Calculated properties

## trigonal MgCd7SSe7 (space group P3m1)
PET-OMAD-S (machine-learned potential) results
formation energy: -0.65 eV/atom